Calculated properties

[PBE] W2MoReTe8 in Pm, +1.6% biaxial strain in the (001) plane, other dimensions held: density of states within about 0.4 eV of the Fermi level = 0.402 states/eV per atom
[PBEsol] Ga3N2As in P63mc, on the lattice of Ga3N2P: density of states within about 0.4 eV of the Fermi level = 0.103 states/eV per atom